DFT results

crystal & space group & functional & atomic volume [Å³ per atom] \\
\hline
trigonal Ba₃Rh₂H₁₂ & P-3m1 & r2SCAN meta-GGA & 14 \\
monoclinic Tl₂Zr₂SnSe₆ & C2/m & r²SCAN+rVV10 & 29 \\